DFT results

AuPt2Mo (No. 123)
functional: SevenNet-l3i5 (machine-learned potential)
lowest optical phonon at the zone centre (negative if imaginary): 45.57 cm⁻¹

SnLiBr3 (No. 11), +2.25% [100]/[010] shear strain
functional: r2SCAN
lowest optical phonon at the zone centre (negative if imaginary): 26.17 cm⁻¹
mean electronic relative permittivity: 3.854
long-wavelength refractive index (mean over directions): 1.963

TiPbF6 (No. 225), uniaxial [001] strain of -3%
functional: r2SCAN
remark: without LO-TO splitting
highest zone-center phonon: 656 cm⁻¹

Sn2ZnMgO6 (No. 44)
functional: MS1
calculated band gap: 1.07 eV